DFT results

crystal	case	theory	remark	shortest P–Rh interatomic distance involving the solute [Å]	shortest P–Ta interatomic distance involving the solute [Å]	q_Bader of the P solute [e]	Voronoi atomic volume of segregated P [Å³]
P at the Rh(111)/bcc Ta(110) coincidence interface	most stable site, one solute atom per 0.75 nm², matched at 6:5 surface cells, rotated by 19.5°, Ta strained by -0.4% and -2.4%	r²SCAN	an idealized interface, with no sites tried inside the Ta	2.30	2.49	-0.22	12.6